First-principles data

Formula & Space group & System & Theory & Remark & Result \\
\hline
monoclinic Tl$_{2}$PbSe$_{3}$ & C2/m, monoclinic & - & optB88-vdW & - & density of electronic states g(E) within roughly 0.4 eV on either side of the Fermi level 0.443 states/eV per atom \\
tetragonal Ba$_{2}$Sr$_{2}$Se$_{3}$Te & I4/mmm, tetragonal & - & DFT-PBEsol & - & atomic volume 34.6 Å³/atom \\
trigonal HfCo$_{2}$P$_{2}$ & P-3m1, trigonal & - & PET-OMat-S (machine-learned potential) & - & atomic volume 13.9 Å³/atom \\
MgHfBi & P4/nmm & - & DFT-PBEsol & - & density of electronic states g(E) within roughly 0.2 eV on either side of the Fermi level 0.308 states/eV per atom; modulus of rigidity (Hill average) 35.67 GPa; VRH-averaged elastic modulus E 91.54 GPa; elastic modulus C$_{11}$ 114.0 GPa; elastic modulus C$_{12}$ 58.10 GPa; elastic modulus C$_{13}$ 37.66 GPa \\
orthorhombic BaLuAgS$_{3}$ & Cmcm, orthorhombic & biaxially strained by +1% in the (001) plane & hybrid DFT (HSE06) & - & calculated VBM–CBM gap 2.56 eV \\
trigonal In$_{6}$P$_{3}$AsSb$_{2}$ & P3m1, trigonal & -1% uniaxial strain parallel to [0001] & OFR2 & - & strain energy per atom 0.614 meV per atom; stress along the uniaxial loading direction (positive for tension) -0.917 GPa \\
trigonal MgSnCl$_{6}$ & P312, trigonal & - & WC & - & average electron effective mass 0.37 m_0 \\
Sc2FeCo & P4/mmm & - & rMS-RPBEl & doubtful: the run may have ended in a false, metastable or unconverged electronic or spin state & density of electronic states g(E) within roughly 0.2 eV on either side of the Fermi level 0.832 states/eV per atom; mean carrier speed at the Fermi energy 3.257 10⁵ m/s; maximum site-projected spin moment 0.315 μB \\
orthorhombic CoNi$_{7}$B$_{4}$ & Amm2, orthorhombic & - & SevenNet-0 (machine-learned potential) & - & minimum optical phonon frequency ω$_{min}$ at the Γ point (imaginary modes negative) 85.20 cm-1 \\
monoclinic AgGaSeSO$_{8}$ & C2/m, monoclinic & C2/m atomic arrangement with 100% mixed pairs & DFT (r2SCAN) & - & density 4.482 g/cm3; mean NN distance 1.661 Å; lattice parameter a 16.35 Å; lattice parameter b 5.279 Å; lattice parameter c 8.056 Å; ∠(a, c) of the conventional cell 117.4 deg \\
trigonal Nb$_{2}$Co$_{4}$Pt$_{3}$ & P-3m1, trigonal & - & BEEF-vdW & - & magnetization M 0.47 Bohr magnetons per atom \\
orthorhombic Cs$_{2}$K$_{4}$I$_{5}$Br & Amm2, orthorhombic & applied [001]–[010] shear of +5.4% & MS2 & - & calculated lowest direct band-gap energy E$_{dir}$ 4.405 eV \\
hexagonal RbPbBi & P6$_{3}$mc, hexagonal & - & DFT (LDA) & - & calculated VBM–CBM gap 0.16 eV \\
Ru4PtGa5 & P4/mmm & - & PET-MAD-S 1.6 (machine-learned potential) & without LO-TO splitting & highest-frequency Γ mode without LO–TO splitting 233 cm-1 \\
Li2HgBr4 & Aem2 & - & DFT-PBEsol & - & calculated VBM–CBM gap 2.04 eV \\
MgHgMn2Te4 & R3m & - & MACE-MPA-0 (machine-learned potential) & not the ground state & E$_{f}$ -0.34 eV/atom \\